Calculated properties

Crystal, Case, Functional, Remark, Result
Si-Si dimer bond cleavage by aqueous OH⁻ at Si(OH)-Si in the H-terminated nine-atom Si(100) cage cluster model of silicon, "microsolvated by 3 additional H2O, c(etchant) = 1 mol/L, direct path without an adduct", PBE0-D3(BJ)/SMD//B3LYP-D4, this method missed its lab check; a lower path may exist, "Gibbs free energy barrier at 25 °C (largest rise from the reactants or any preceding minimum) 71.8 kJ mol⁻¹; log₁₀(k_TST/s⁻¹) per bond (25 °C, [etchant] = 1 M) 0.2"
Si–Cl bond scission in SiCl2(OH)-Cl by F⁻(aq), "3 additional explicit water molecules, 1 M etchant, associative pathway, not the lowest path found", r2SCAN-D4/SMD//B3LYP-D4, this method missed its lab check, Gibbs free energy barrier at 25 °C (largest rise from the reactants or any preceding minimum) 44.2 kJ mol⁻¹
"breaking of the Si-O bond in a cluster model of SiO2, Si(OH)F2-OSiH3, on reaction with F⁻ in the aqueous phase", "microsolvated by 3 extra waters, 1 mol/L etchant, associative route", ωB97M-V/C-PCM//B3LYP-D4, this method missed its lab check, "Gibbs free energy barrier at 25 °C (largest rise from the reactants or any preceding minimum) 69.2 kJ mol⁻¹; log₁₀(k_TST/s⁻¹) per bond (25 °C, [etchant] = 1 M) 0.7"
Si–H bond-breaking reaction of the model silicon cluster Si(SiH3)(OH)2-H with OH⁻ in water, "3 additional explicit water molecules, 1 M etchant, associative pathway, not the lowest path found", r2SCAN-D4/SMD//B3LYP-D4, this method missed its lab check, Gibbs free energy barrier at 25 °C (largest rise from the reactants or any preceding minimum) 44.5 kJ mol⁻¹
OH⁻-induced B–F cleavage of the [B(OH)F2-F]⁻ anion in water, "3 additional explicit water molecules, 1 M etchant, direct pathway without an adduct, not the lowest path found", r2SCAN-D4/SMD//B3LYP-D4, this method missed its lab check; continuum solvation is poor at so high a charge, Gibbs free energy barrier at 25 °C (largest rise from the reactants or any preceding minimum) 120.8 kJ mol⁻¹
hydrolytic Si–N scission by the acid H3O⁺(aq) in a Si(NH2)2F-NHSiH3 cluster representing silicon nitride, "2 additional explicit water molecules, 1 M etchant, associative pathway, not the lowest path found", r2SCAN-D4/SMD//B3LYP-D4, "this method missed its lab check; rough, as a constrained structure stands in for a saddle; ωB97M-V's Si-N barriers are far below those from measured etch rates", Gibbs free energy barrier at 25 °C (largest rise from the reactants or any preceding minimum) 52.6 kJ mol⁻¹
the aqueous cleavage of the Si-O bond of Si(OSiH3)(OH)F-OSiH3 (a cluster model of SiO2) by F⁻, "3 further explicit waters, etchant at 1 mol/L, associative path", DLPNO-CCSD(T)/CBS//B3LYP-D4 plus ωB97M-V/SMD solvation, this method missed its lab check, "Gibbs free energy barrier at 25 °C (largest rise from the reactants or any preceding minimum) 75.4 kJ mol⁻¹; log₁₀(k_TST/s⁻¹) per bond (25 °C, [etchant] = 1 M) -0.4"
oxidation of the Ga–As bond in the GaAs cluster model Ga(OH)2(H2O)-AsH2 by H2O2 in aqueous solution, "with 2 extra water molecules treated explicitly, 1 mol L⁻¹ etchant, oxidation via a multistep mechanism", ωB97M-V/SMD//B3LYP-D4, "this method missed its lab check; B3LYP-D4 and ωB97M-V disagree, so the saddle may be misplaced; probably too high, as this functional overestimates saddles with a long O-O bond; the metal has fewer neighbors than in many solids, so may react far more easily than its film; the metal may hold too few waters; ωB97M-V's barriers on metals are below measured ones", "Gibbs free energy barrier at 25 °C (largest rise from the reactants or any preceding minimum) 110.2 kJ mol⁻¹; log₁₀(k_TST/s⁻¹) per bond (25 °C, [etchant] = 1 M) -6.5"
the aqueous cleavage of the Si-O bond of Si(OSiH3)F2-OSiH3 (a cluster model of SiO2) by HF2⁻, "3 further explicit waters, etchant at 1 mol/L, associative path", ωB97M-V/SMD//B3LYP-D4, this method missed its lab check, "Gibbs free energy barrier at 25 °C (largest rise from the reactants or any preceding minimum) 23.1 kJ mol⁻¹; log₁₀(k_TST/s⁻¹) per bond (25 °C, [etchant] = 1 M) 8.8; log10 of the dilute-limit bimolecular TST rate constant per bond in M⁻¹ s⁻¹ at 25 °C 8.8"
H2O2-induced Ge–Ge bond oxidation in a GeH2F-GeH3 cluster modeling elemental Ge under aqueous conditions, "with 3 extra water molecules treated explicitly, 1 mol L⁻¹ etchant, oxidation via a multistep mechanism", ωB97M-V/SMD//B3LYP-D4, this method missed its lab check; ωB97M-V's barriers for Ge and SiGe are far above those from measured etch rates, "Gibbs free energy barrier at 25 °C (largest rise from the reactants or any preceding minimum) 130.6 kJ mol⁻¹; log₁₀(k_TST/s⁻¹) per bond (25 °C, [etchant] = 1 M) -10.1; log10 of the dilute-limit bimolecular TST rate constant per bond in M⁻¹ s⁻¹ at 25 °C -10.1"
aqueous cleavage of the Si-O bond of Si(OH)3-OAl(OH)3⁻ (a cluster model of a silicate of Al) by HF2⁻, "microsolvated by 3 extra waters, 1 mol/L etchant, associative route", LC-ωPBE-D3(BJ)/SMD//B3LYP-D4, "this method missed its lab check; continuum solvation is poor at so high a charge; the metal has fewer neighbors than in many solids, so may react far more easily than its film; the metal may hold too few waters; forms with a further bridge, which can be much lower, were left out", "Gibbs free energy barrier at 25 °C (largest rise from the reactants or any preceding minimum) 61.3 kJ mol⁻¹; log₁₀(k_TST/s⁻¹) per bond (25 °C, [etchant] = 1 M) 2.1"
NH3-promoted aqueous-phase hydrolysis of the Al-O linkage in the Al(OH)2(H2O)-OAl(OH)2(H2O) cluster representing Al2O3, "1 M etchant, +3 explicit H2O, hydrolytic cleavage", r2SCAN-D4/SMD//B3LYP-D4, "this method missed its lab check; the metal has fewer neighbors than in many solids, so may react far more easily than its film; the metal may hold too few waters; ωB97M-V's barriers on metals are below measured ones; forms with a further bridge, which can be much lower, were left out", "Gibbs free energy barrier at 25 °C (largest rise from the reactants or any preceding minimum) 38.4 kJ mol⁻¹; log₁₀(k_TST/s⁻¹) per bond (25 °C, [etchant] = 1 M) 6.1"
"the aqueous cleavage of the Si-N bond of SiH-NH at a corner of the cage Si4(NH)6, whose other corners bear H (a cluster model of silicon nitride) by HF2⁻", "3 further explicit waters, etchant at 1 mol/L, an alternative to the lowest path found, associative path", r2SCAN-D4/SMD//B3LYP-D4, this method missed its lab check; ωB97M-V's Si-N barriers are far below those from measured etch rates, Gibbs free energy barrier at 25 °C (largest rise from the reactants or any preceding minimum) 40.1 kJ mol⁻¹
Ga-As bond breaking by HCl(aq) in GaAs modeled as a GaCl2(H2O)-AsH2 cluster, "3 additional H2O treated explicitly, pre-associated etchant at 1 mol dm⁻³, initial addition of the new group to the metal as an alternative to the lowest route found", ωB97M-V/C-PCM//B3LYP-D4, "this method missed its lab check; the vibrations don't confirm a saddle; the metal has fewer neighbors than in many solids, so may react far more easily than its film; the metal may hold too few waters; ωB97M-V's barriers on metals are below measured ones", Gibbs free energy barrier at 25 °C (largest rise from the reactants or any preceding minimum) 53.7 kJ mol⁻¹
"the aqueous cleavage of the Zn-O bond of Zn(OH)(H2O)2-OSn(OH)3 (a cluster model of an oxide of In, Ga, Zn or Sn, such as IGZO or ITO) by H2O2 (keeping its O-O bond)", "3 further explicit waters, etchant at 1 mol/L, a path on which the metal first binds the new group", ωB97M-V/SMD//B3LYP-D4, "this method missed its lab check; the metal has fewer neighbors than in many solids, so may react far more easily than its film; the metal may hold too few waters; ωB97M-V's barriers on metals are below measured ones; forms with a further bridge, which can be much lower, were left out", "Gibbs free energy barrier at 25 °C (largest rise from the reactants or any preceding minimum) 21.8 kJ mol⁻¹; log₁₀(k_TST/s⁻¹) per bond (25 °C, [etchant] = 1 M) 9.0"
reaction in water in which H2O2 oxidizes the Si–H bond of Si(SiH3)3–H (a molecular model of silicon), "with 3 extra explicit solvent waters and 1 molar etchant, an alternative (concerted oxidation) to the lowest-lying pathway found", PBE0-D3(BJ)/SMD//B3LYP-D4, "this method missed its lab check; a closed shell was kept, though an open one is lower", Gibbs free energy barrier at 25 °C (largest rise from the reactants or any preceding minimum) 141.9 kJ mol⁻¹